compound	system	method	remark	C 1s core-level binding energy (CLBE, from the surface's pre-adsorption vacuum level, aligned to one measured peak) [eV]
a-Al2O3 (7.2 OH/nm²)	C atom (bonded to 2 H, O and C) of intact adsorbed SiMe3(OEt), at a coverage of 0.90/nm²	r2SCAN ΔSCF on r2SCAN+rVV10 geometries	its lab check passed, but had no case like this; one small patch, and a learned potential made the glass; the surface is metastable, as it has a lower form	292.33